DFT results

Compound; Space group; Functional; Minimum direct energy gap less the fundamental gap with the dielectric-dependent hybrid DD-r²SCANH [eV]
cubic Tl2TiCl6 (thallium titanium chloride); Fm-3m, #225; DD-r2SCANH with spin-orbit coupling; 0.25